Computed values

Formula & Space group & Case & Functional & Remark & Result \\
\hline
wurtzite AlN & P63mc & Ir on Al's site, net spin 0 μB at charge +2 and 1 μB at charge +1 & HISS & such values missed their lab check & emission bandwidth at 0 K for electron capture by a center of charge +2 0.57 eV; emission FWHM at 0 K for hole capture in charge state +1 0.54 eV \\
isolated system of one neutral nitrogen atom and one neutral tin atom & - & lowest-lying state found, central collision (b = 0), energy in the centre-of-mass frame & scalar-relativistic CCSD(T) & not checked against measurements & internuclear separation at closest approach for E = 1 eV 1.510 angstrom; internuclear separation at closest approach for E = 3 eV 1.449 angstrom; internuclear separation at closest approach for E = 10 eV 1.317 angstrom; internuclear separation at closest approach for E = 30 eV 1.134 angstrom; internuclear separation at closest approach for E = 100 eV 0.882 angstrom; internuclear separation at closest approach for E = 300 eV 0.658 angstrom \\
α-cristobalite SiO$_2$(101) with 4.9 OCH$_3$ per nm² and adsorbed PH$_3$ & - & non-dissociative adsorption, θ = 0.61 nm⁻² & ωB97M-V//r2SCAN+rVV10 & not checked against measurements & electronic adsorption energy ΔE$_{ads}$, exothermic negative -0.22 eV \\
the reaction cyclo[CH2CH2CHCHCH]* → CpH* + H* on Si-terminated Mo5Si3(110) & - & - & harmonic transition-state theory on r2SCAN+rVV10//rev-vdW-DF2 & the same calculation in rev-vdW-DF2 missed its lab check on barriers & log10 of the rate constant of the forward reaction in s⁻¹ at 200 °C 8.4; log10 of the rate constant of the forward reaction in s⁻¹ at 300 °C 9.1; log10 of the rate constant of the forward reaction in s⁻¹ at 400 °C 9.7; log10(k$_{rev}$/s⁻¹) at 300 °C, per site at unit coverages 5.0 \\
SiH3N(CH3)2 adsorbed on Si-terminated tetragonal WSi2(112) precovered with 9.6 CO per nm² & - & 1.24 nm² cell & rev-vdW-DF2 & the surface itself rearranges; the layer rearranges into a lower form than its reference; an adsorbed state may be short-lived; the layer has a lower arrangement that the search missed; the search may have missed a lower arrangement of the layer; may include a further rebuilding of the surface; the layer is metastable & net Bader charge of the adsorbate 0.17 e; adsorption-induced work function shift Δφ -1.21 eV; wavenumber of the stiffest harmonic adsorbate mode 3037 cm-1 \\
SiF$_4$ + HN(CH$_3$)$_2$ → SiF$_3$N(CH$_3$)$_2$ + HF (gas-phase protonolysis) & - & - & r2SCAN-D4//ωB97X-D3(BJ) & the same calculation in ωB97M-V missed its lab check on activation energies & ΔH‡(298 K) relative to separated reactants on the singlet surface 73.5 kJ/mol \\
gas-phase dissociation SbMe2(OiPr)⁺ → SbMe(OiPr)⁺ + CH3 & - & - & ωB97M-V//ωB97X-D3(BJ) & not checked against measurements & dissociation energy D_0 1.55 eV \\
InN & P6$_3$mc & mode I cleavage on (10$\bar{1}$0), wurtzite, cleaved across the 2.05 Å interlayer spacing, mixed In/N termination on both faces & r2SCAN & - & energy per unit area to pull the two half-crystals rigidly apart by 0.15 Å 0.133 J m-2; energy per unit area to pull the two half-crystals rigidly apart by 0.3 Å 0.431 J m-2; energy per unit area to pull the two half-crystals rigidly apart by 0.45 Å 0.796 J m-2; energy per unit area to pull the two half-crystals rigidly apart by 0.6 Å 1.169 J m-2; energy per unit area to pull the two half-crystals rigidly apart by 0.8 Å 1.633 J m-2; energy per unit area to pull the two half-crystals rigidly apart by 1.05 Å 2.117 J m-2 \\
SiO$_2$ on the polar planes of GaN & - & O atom (bonded to 2 Si at 1.56 to 1.66 Å with an angle of 168°; 2.4 Å from the defect's centre; 3.2 Å into the amorphous SiO2 from the interface at the Ga face (0001) of GaN) at an O vacancy (charge +2; 2.5 Å into the amorphous SiO2 from the interface at the Ga face (0001) of GaN) in a stack & HSE06 ΔSCF & atoms' shifts narrowly missed their lab check; one small model of the interface; a bond of the stack has broken; this charge may be bound only by the small cell & ΔE$_B$(O 1s) referenced to the average line position inside the a-SiO$_2$ layer without the defect 2.13 eV \\
Zn-substituted SiGe (F-43m, 3.12% Zn occupancy on the Si site, 7.3×10²⁰ cm⁻³) & - & neutral dopants arranged periodically in an ordered alloy, fixed undoped r2SCAN cell, without spin-orbit interaction & LAK on r2SCAN geometries & not checked against measurements & energy shift of the top of the valence band on doping, with the cores of the host atoms lined up 0.292 eV; spectral weight retained by the valence band edge 79 %; atom-projected weight of Zn at the valence band edge E$_V$ 7.1 %; CBM shift upon doping, with host-core alignment 0.085 eV; Bloch character retained by the conduction band edge 98 %; fraction of the conduction band edge state on zinc 0.7 % \\
amorphous phase of In-Ga-Zn-O with 1:4:1 cation stoichiometry & - & O atom (bonded to 1 In and 2 Ga at 1.81 to 2.08 Å), quenched, defect-free, sample ID 5 & LAK on r2SCAN geometries & such values missed their lab check; a learned potential made the glass & electric quadrupole coupling constant C_Q of the O-17 nucleus 4.85 MHz \\
the reaction Si3H8* + Cl* → SiH3SiH2SiH2* + HCl* on Si-terminated PtSi(011) (axes b < a < c) precovered with 6.3 Cl per nm² & - & 1.58 nm² cell & harmonic transition-state theory on rev-vdW-DF2 & this method missed its lab check on clean surfaces' barriers & log10(k$_{rev}$/s⁻¹) at 300 °C, per site at unit coverages 0.2 \\
HfC & Fm$\bar{3}$m & Pt diffusing by the vacancy mechanism, C-site substitutional–vacancy pair, vacancy also on the C site & r2SCAN & not checked against measurements; activation energies built on it missed their lab check & migration energy for three-dimensional diffusion 4.07 eV; peak energy of the highest impurity–vacancy exchange step, measured from the most strongly bound impurity–vacancy pair 2.05 eV \\
polar orthorhombic (Pca21) Hf0.5Zr0.5O2 with Mg on 6.25% of the cation sites and compensating vacancies on 3.12% of the O sites & - & (111) film at 0% biaxial strain, one quasi-random Hf15Zr15Mg2O62 cell, uniform polarization reversal through the tetragonal structure & PBEsol & not checked against measurements; the tetragonal structure is distorted & polarization switching barrier 31.7 meV per formula unit; reaction energy of polarization switching, E$_{final}$ − E$_{initial}$, without dopant rearrangement 5.1 meV per formula unit; spontaneous polarisation along c, taken as half the switched charge 46.3 μC/cm² \\
the reaction SiH3CH3* → SiH2CH3* + H* on Si-terminated Mo3Si(110) precovered with 17.7 Si per nm² & - & 1.35 nm² cell & rev-vdW-DF2 & this method missed its lab check on clean surfaces' barriers; the surface itself rearranges; the layer rearranges into a lower form than its reference; the search may have missed a lower arrangement of the layer & reverse activation barrier from the separately adsorbed products 1.29 eV \\
a bilayer of GaSe-type GaInSe2 (Se-Ga-In-Se from the bottom) on GaSe-type GaInSe2 (Se-In-Ga-Se from the bottom) midway between AbbA BccB and AbbA CaaC stacking & - & sites lettered from the bottom, anions in capitals & HSE06-D3(BJ) on r2SCAN+rVV10 geometries & not checked against measurements; sensitive to the layer spacing, which this method didn't relax & sliding energy measured from the AbbA BccB registry 25.69 meV per unit cell \\
reaction Mo(PhEt)2* → Mo(PhEt)* + PhEt* on Mo(110) precovered with 4.6 H per nm² & - & 1.75 nm² cell, PhEt: ethylbenzene & harmonic transition-state theory on RPBE//rev-vdW-DF2 & the path may rise further; only an estimate, as no saddle converged; may be too fast, as any rise to the separated fragments isn't counted; the reactant is unbound in this method, so this means little & log10 of the rate constant of the forward reaction in s⁻¹ at 200 °C 0.0; log10 of the rate constant of the forward reaction in s⁻¹ at 300 °C 2.1; log10 of the rate constant of the forward reaction in s⁻¹ at 400 °C 3.6 \\
hydroxylated bixbyite In$_2$O$_3$(111) with 3.4 bridging OH/nm² & - & reaction O-H* + InMe2Cl → O-InMeCl* + CH4 (first ligand exchange), 1.78 nm² slab cell & r2SCAN+rVV10 & - & d(In-O) of the new bond, product 2.08 angstrom \\
Ge(111) terminated with 1 ML H (one per top Ge atom) and carrying an extra 4.8 H/nm² & - & removal of one surface atom as GeH2(g), lateral cell area of 1.25 nm² & RPBE//r2SCAN+rVV10 & not checked against measurements; a rebuilt layer, which a real surface needn't reach; an upper bound & lowest-energy removal cost among the sites examined, any ligands taken off the surface 1.79 eV \\
amorphous GaZnO_x (Ga/Zn = 1/1) & - & Ga atom (neighbours O at 1.80, 1.91, 1.98, 2.03 and 2.09 Å; nearest metal Ga at 2.99 Å; 2.48 Å from the defect) at interstitial H (charge +1; as a hydroxyl; nearest metals Zn at 2.5 Å, Ga at 2.5 Å, Zn at 2.5 Å, Zn at 2.6 Å and Ga at 2.8 Å) & LAK ΔSCF on r2SCAN geometries & not checked against measurements; a learned potential made the glass; includes a lasting rearrangement of the glass; without the cell's charged background, about 0.2 eV higher per unit of positive charge & core-electron binding energy shift ΔCEBE of Ga 2p from the Ga mean in the defect-free film 0.42 eV \\
non-crystalline ZrF$_4$ & - & reaction Zr(OCH3)2* + F* + Si(CH3)3(OCH3)(g) → Zr(OCH3)3* + SiF(CH3)3(g) at a top Zr atom (originally bonded to 6 F), lateral cell area of 1.39 nm² & ωB97M-V//r2SCAN+rVV10 & not checked against measurements; a state may be metastable; one site of one small amorphous model & ΔE of ligand uptake -0.22 eV \\
amorphous In-Ga-Zn oxide (In:Ga:Zn = 2:3:1) & - & In atom (bonded to 6 O; 2.86 Å from the defect) at interstitial H (charge -1; as a hydroxyl; nearest metals In at 2.6 Å, Ga at 2.8 Å, In at 2.9 Å, Ga at 3.0 Å and In at 3.1 Å) & r2SCAN & such values missed their lab check, which had only other elements; a learned potential made the glass; metals trap two of the electrons, and in HSE06 such forms are almost never as stable as charge +1; includes a lasting rearrangement of the glass & C_Q(¹¹⁵In) 232 MHz; η (EFG) 0.60 \\
alpha-quartz GeO2 & P3121 & interstitial H, charge +1, C1 symmetry, local vibrational mode: the 3rd highest of 3, a bend or wag of H across its bond to O, in a phonon gap & r2SCAN & its lab check passed, but had no case like this & harmonic wavenumber shift Δν for ¹⁸O-for-¹⁶O substitution at one oxygen atom 0.99 Å from the defect's hydrogen -3.0 cm-1 \\
elementary step Al(Me-amd)(CH$_3$)$_2$* → Al(CH$_3$)$_2$* + Me-amd* on the Co(0001) surface & - & Me-amd: N,N'-dimethylacetamidinate & rev-vdW-DF2 & - & transition-state Al–N bond length for the bond being broken 2.71 angstrom; ν$_{imag}$ of the transition state (magnitude, slab frozen) 90 cm-1; net Bader charge on the adsorbate in the activated complex 0.03 e; E$_{ZPE}$(TS) − E$_{ZPE}$(IS) -0.04 eV \\